First-principles data

Crystal; Space group; Case; lab value; Theory; Remark; Result
La2GaScO6; R-3; -; -; DFT (LDA); -; "ρ_calc 6.750 g/cm3; average nearest-neighbor distance ⟨dNN⟩ 2.052 Å; unit-cell edge length a 5.587 Å; lattice parameter c 13.34 Å; average nearest-neighbor distance at the 6-coordinate Sc site 2.045 Å"
CuInTe2; R3m; +1.6% biaxial strain in the (0001) plane; unstrained CuInTe2 (chalcopyrite, I-42d): density = 6.02 g/cm³; DFT (PBEsol); -; "unit-cell edge length a 4.416 Å; lattice parameter c 21.29 Å; ρ_calc 6.008 g/cm3; average nearest-neighbor distance ⟨dNN⟩ 2.632 Å; minimum distance from Te to its nearest neighbors 2.585 Å; longest Te bond length in the first coordination shell 2.868 Å"
Au4InSb; C2; -; -; DFT (PBEsol); -; average DOS within approximately ±0.2 eV of the Fermi level 0.397 states/eV per atom
ordered Ge0.5Si0.5O2; C2; -; -; GLLB-SC; -; theoretical band gap 7.40 eV
2H-GaP; -; uniaxial ε_[11-20] = +1%, ε⊥ = 0; -; DFT (PBEsol); -; "average nearest-neighbor distance ⟨dNN⟩ 2.356 Å; minimum distance from P to its nearest neighbors 2.356 Å; longest P bond length in the first coordination shell 2.366 Å"
Fe4InAlB4; Cmmm; -; -; PET-OMat-S (machine-learned potential); not the ground state; formation energy per atom -0.21 eV/atom
ordered SnGe1.5Si0.5N4; Cm; -; -; DFT (r2SCAN); -; directionally averaged hole effective mass (harmonic mean) 0.887 mₑ
Sr2RuSnO6; P4/mmm; -; -; hybrid DFT (HSE06); -; net magnetization 0.20 Bohr magnetons per atom
LaMnAu2; P4/mmm; +2% (001) biaxial strain, out-of-plane dimension fixed; -; DFT (PBEsol); doubtful; strain energy 9.318 meV per atom
LaAlSc2O6; R32; -; -; DFT (PBEsol); -; theoretical smallest direct gap 3.594 eV
Nb2CN; Pmm2; biaxial ε∥ = +2%, (100) plane; -; SevenNet-l3i5 (machine-learned potential); -; "strain energy 15.31 meV per atom; average in-plane stress (tensile positive) 10.53 GPa"
V3CrO6; C2; -; -; DFT (r2SCAN); -; net magnetization 0.00 Bohr magnetons per atom
Cd2Sb2O7; Fd-3m; biaxial ε∥ = -2%, (001) plane; -; PET-OMat-S+D3(BJ) (machine-learned potential); -; "strain energy 9.306 meV per atom; average in-plane stress (tensile positive) -6.029 GPa"
CrNbCSi; R3m; biaxial ε∥ = -2%, (0001) plane; -; DFT (PBEsol); -; "unit-cell edge length a 2.910 Å; lattice parameter c 19.48 Å; ρ_calc 6.449 g/cm3; average nearest-neighbor distance ⟨dNN⟩ 2.153 Å; minimum distance from Nb to its nearest neighbors 2.162 Å; longest Nb bond length in the first coordination shell 2.162 Å"
Ge2Ni2O5; P-3m1; -; -; rev-vdW-DF2; -; formation energy per atom -0.87 eV/atom
CdZnSe2; P3m1; -; -; PBE+D3; -; volume 25.4 A^3/atom